First-principles data

GGA-PBE gives L10 ZnPd in P4/mmm a DOS near EF (about ±0.2 eV) of 0.218 states/eV per atom and a mean carrier speed at the Fermi energy of 11.21 10⁵ m/s.
GGA-PBE gives InHF2 in P4/mmm ((001) biaxial strain, ε = -1.5%) (remark: without LO-TO splitting) a highest-frequency Γ mode without LO–TO splitting of 1725 1/cm.
GW (G0W0@PBEsol) predicts that KLaTi2O6 in Fm-3m has a calculated electronic band gap of 3.3 eV.
GGA-PBE gives AlTaO4 in I-4m2 a static εr of 17.
GGA-PBE gives LaYAlGaO6 in R3 (+1.5% biaxial strain in the (0001) plane) a mean atomic volume of 12 Å³ per atom.
In experiments on unstrained ScAlO3 (perovskite, Pnma), the density is 4.28 g/cm³. GGA-PBE predicts that ScAlO3 in Cm ((100) biaxial strain, ε = +2%) has an a-axis lattice constant of 12.41 Å, a b-axis length of 3.203 Å, a c-axis lattice parameter of 6.082 Å, a ρ of 3.412 g/cm3, an average nearest-neighbor distance ⟨dNN⟩ of 1.884 Å and a d_min(O–first shell) of 1.828 Å.
LAK predicts that NaLiB2O4 in C2 (remark: doubtful: it includes the strain energy of another functional's geometry) has a formation enthalpy of -2.5 eV atom⁻¹.
GGA-PBEsol predicts that Ge5Si in Imm2 (+1.5% biaxial (001) strain at constant perpendicular cell length) (remark: doubtful: the gap is so narrow that the bands may be crossed or inverted) has a calculated lowest direct band-gap energy E_dir of 0.129 eV.